crystal & case & functional & remark & result \\
\hline
the reaction MoH2Cp2* + O* → MoH2(cyclo[CCHCHCHCH])(Cp)* + OH* on Mo(110) & - & r²SCAN+rVV10//rev-vdW-DF2 & this method puts whole depositions too far uphill & reaction energy at infinite separation of the adsorbed species -1.43 eV \\
hydroxylated monoclinic ZrO2(-111), with 4.5 bridging OH per nm² & reaction [C4H9S]* + Hf(NMe2)4 → NMe2* + [C4H9S]Hf(NMe2)3 (Hf(NMe2)4 = tetrakis(dimethylamido)hafnium) at a full inhibitor layer of butanethiol (bound by BuSH + OH* → C4H9S* + H2O; 3.0 per nm²), 1.33 nm² cell & rev-vdW-DF2//r²SCAN+rVV10 & not checked against measurements & reaction energy to the fully separated products, referenced to the separated reactants 0.71 eV \\